| crystal | space group | case | method | remark | result |
|---|---|---|---|---|---|
| Y2ScCu3 | P4/mmm | (101) surface, 9.6 Å film | SevenNet-l3i5 (machine-learned potential) | - | surface energy 1.08 J/m2 |
| tetragonal SiS2 | I-42d | Fe substituting for Si, 12.5% Fe | vdW-DF2 | - | net spin moment of the cell 4 μB; largest spin moment on one atom 2.832 μB |
| tin sesquisulfide (Sn₂S₃) | - | neutral missing S atom (VS) (4-fold site) in a sheet, 30-atom cell, S-rich | DFT (PBEsol) | - | defect formation energy 1.67 eV |
| monoclinic rubidium carbodiimide (Rb₂CN₂) | C2/m, no. 12 | neutral missing Rb atom (VRb), 35-atom cell, from the pure elements | optB88-vdW | doubtful: it includes the strain energy of another functional's geometry | defect formation energy 3.02 eV |
| GeBiTe3 | P21/m | Si substituting for Bi, 12.5% Si | r2SCAN meta-GGA | - | density of states within about 0.4 eV of the Fermi level 0.459 states/eV per atom |
| tetragonal LaCoBC (100) surface | P4/nmm, no. 129 | 9.3 Å film | HSE06 hybrid DFT | - | theoretical band gap 0.00 eV |
| In3AlP2As2 | P3m1 | neutral P-on-Al antisite, 32-atom cell, from the pure elements | MACE-MPA-0 (machine-learned potential) | - | defect formation energy 2.18 eV |
| hexagonal ordered RbAgSe₀.₅Te₀.₅ | P-6m2, no. 187 | Ag-site Pt (PtAg) (next to 3 Te), 1 in 8 | AM05 | doubtful: it includes the strain energy of another functional's geometry | substitution energy 0.76 eV |
| tetragonal Ti₃Pt₅ | P4/mmm, no. 123 | neutral missing Pt atom (VPt) (next to 5 Pt and 5 Ti), 32-atom cell | HSE06 hybrid DFT | - | density of states within about 0.4 eV of the Fermi level 0.406 states/eV per atom |
| tetragonal Al₂AsBi | I-42d, no. 122 | - | TPSS | - | theoretical band gap 0.91 eV |
| tetragonal Mg₅Pd | P4/mmm, no. 123 | neutral missing Pd atom (VPd), 24-atom cell, Pd-rich | rMS-RPBEl | doubtful: it includes the strain energy of another functional's geometry | defect formation energy 1.72 eV |
| monoclinic W₉NiSi₆ | C2, no. 5 | neutral Si antisite on the W site (SiW) (15-fold site), 32-atom cell, from the pure elements | PET-OMat-S (machine-learned potential) | - | defect formation energy 0.99 eV |
| monoclinic Sc₄SbTeSe₂ | P2/m, no. 10 | - | BLYP | - | density of states within about 0.4 eV of the Fermi level 0.592 states/eV per atom |
| rhombohedral ordered In₀.₅Al₀.₅P₀.₇₅Sb₀.₂₅ | R3m, no. 160 | - | r2SCAN-L | - | density of states within about 0.4 eV of the Fermi level 0.068 states/eV per atom |
| tetragonal LaSbO₂Te | I4mm, no. 107 | - | DFT (PBEsol) | - | volume 19.5 Å³/atom |
| monoclinic AuCu₂In₄ (100) surface | C2/m, no. 12 | 3.6 Å film | HSE06 hybrid DFT | - | density of states within about 0.2 eV of the Fermi level 0.442 states/eV per atom |
| monoclinic barium indate (Ba₂In₂O₅) | C2/m, no. 12 | (001) surface, 17.8 Å film | r2SCAN meta-GGA | - | ionization energy 4.93 eV |
| cubic Mg₂ZrRh | F-43m, no. 216 | Mg-site Sn (SnMg) (next to 4 Mg and 4 Zr), 1 in 16 | DFT (PBEsol) | - | density of states within about 0.4 eV of the Fermi level 0.760 states/eV per atom |
| tetragonal ordered CuIn₀.₅Ga₂.₅P₂S₂ | I-42m, no. 121 | - | r2SCAN meta-GGA | - | volume 20.1 Å³/atom |
| rhombohedral Ir₂Cu₃ (10-11) surface | R-3m, no. 166 | 9.2 Å film | r2SCAN+SOC | - | density of states within about 0.2 eV of the Fermi level 0.764 states/eV per atom |
| Cd2Hg2ZnS5 | Cm | - | PBEsol+D3 | - | hole mass (harmonic mean over directions) 0.192 m_e |
| tetragonal Ti₂Ge (101) surface | I4/mcm, no. 140 | 3.9 Å film | DFT-LDA | - | work function 3.96 eV |
| Sc2S2Se | Immm | Ti substituting for Sc, 1 in 18 | DFT (PBEsol) | doubtful: the cell isn't fully relaxed | theoretical widest gap near the Fermi level 0.802 eV; theoretical gap between filled and empty levels 0.000 eV |
| Mg2ZnSn5O8 | Pmm2 | In substituting for Mg (site 2 of 2), 1 in 4 | MACE-MPA-0 (machine-learned potential) | doubtful: it includes the strain energy of another functional's geometry | substitution energy 2.65 eV |
| tetragonal Ca₂IrAgC | P4/mmm, no. 123 | neutral missing C atom (VC), 30-atom cell | HSE06 hybrid DFT | - | density of states within about 0.4 eV of the Fermi level 0.312 states/eV per atom |
| monoclinic Ni₃Si₄ (001) surface | C2/m, no. 12 | 13.5 Å film | HISS | doubtful: it includes the strain energy of another functional's geometry | surface energy 1.59 J/m2 |
| auricupride (AuCu₃) | - | Au-site Lu (LuAu), 1 in 8 | AM05 | doubtful: it includes the strain energy of another functional's geometry | substitution energy -0.13 eV |
| tetragonal V₅W₁₁ | P4/mmm, no. 123 | neutral missing W atom (Va_W) (site 4 of 4), 32-atom cell | DFT-LDA | - | density of states within about 0.4 eV of the Fermi level 0.684 states/eV per atom |
| Sr5Cu2O8 | I4/mmm | neutral B interstitial, 45-atom cell | r2SCAN meta-GGA | doubtful: the moment doesn't fit the electron count, so bands are partly filled on this k-mesh | net spin moment of the cell 0.778 μB; largest spin moment on one atom 0.206 μB |
| Bi2Se3O10 | C2/c | - | DD-r2SCANH | - | theoretical widest gap near the Fermi level 6.241 eV; theoretical gap between filled and empty levels 6.241 eV |
| tetragonal SrZn₂AlSi | I4mm, no. 107 | - | DFT (PBEsol) | - | volume 19.3 Å³/atom |
| IrGaAl4 | I41/amd | (010) surface, 4.2 Å film | r2SCAN+rVV10+SOC | doubtful: it includes the strain energy of another functional's geometry | surface energy 1.53 J/m2 |